DFT results

As measured, SiO2 (amorphous) has an electron mass of 0.5 m_e (film, tunnelling effective mass, thermally grown thin oxide, Fowler-Nordheim tunnelling). With SG4, we obtain for β-cristobalite SiO2 (space group I-42d) (+2.25% shear strain between [100] and [001]) an electron effective mass of 0.56 m_0.
With DFT (r2SCAN), we obtain for Ga5P3As2 (space group C2) (remark: doubtful) an electron effective mass of 0.19 m_0.
With DFT (PBEsol), we obtain for TiMnF6 (space group P-1) (-2% biaxial strain in the (010) plane) (remark: doubtful) an electron effective mass of 3.25 m_0.
With LAK, we obtain for HfLu2SrO6 (space group R-3) an electron effective mass of 0.45 m_0.
Calculations on GaTlZnSe2Te2 (space group C2) (on the lattice of ZnInGaSe2Te2) with DFT (PBEsol) (remark: doubtful: the gap is so narrow that the bands may be inverted) yield an electron effective mass of 0.17 m_0.
With hybrid DFT (HSE06), we obtain for Al2Te3 (space group I41md) an electron effective mass of 0.36 m_0.
Calculations on WSe2 (space group P-6m2) (at 2 GPa) with AK13 yield an electron effective mass of 0.68 m_0.
With DFT (PBEsol), we obtain for K2NiF4-type SnSr2O4 (space group I4/mmm) (at 3 GPa) an electron effective mass of 0.35 m_0.
With r²SCAN+D3(BJ), we obtain for O1-NiO2 (+3% uniaxial strain along [0001]) an electron effective mass of 0.89 m_0.
Calculations on Al2SSe2 (space group I41md) (at 1 GPa) with DFT (r2SCAN) yield an electron effective mass of 0.40 m_0.
With PBEsol+D3, we obtain for Ge2H2Cl4 (space group P21/c) (remark: doubtful) an electron effective mass of 1.64 m_0.
With r²SCAN+D3(BJ), we obtain for C5H13Cl3N2Zn (space group P21) an electron effective mass of 1.15 m_0.
With PBEsol+D3, we obtain for CsNa2Sb (space group Fm-3m) an electron effective mass of 0.27 m_0.
With DFT (LDA), we obtain for C3I3P3 (space group R-3c) (at 3 GPa) an electron effective mass of 0.42 m_0.
With DFT (PBEsol), we obtain for In2PbZnCl6 (space group R-3) an electron effective mass of 0.46 m_0.
Calculations on As2TeO6 (space group Aea2) with DFT (r2SCAN) yield an electron effective mass of 0.58 m_0.